Simulation summary

Task: estimate the hybrid DFT (HSE06) result for Hf₃CN₂ (Immm).
Answer: lowest zone-centre optic mode frequency (negative when imaginary) 136.9 cm⁻¹